Within AM05, a (100)-oriented surface of GaNiLa2Si2 [#44] (8.3 Å film) is found to have a work function of 2.9 eV.